First-principles data

According to BLYP, anti-La2O3-type Mg3N2 (biaxially strained by -3% in the (11-20) plane) has a calculated band gap Eg of 1.90 eV. Experiment gives unstrained Mg3N2 (anti-bixbyite, Ia-3) a band gap of 2.8 eV.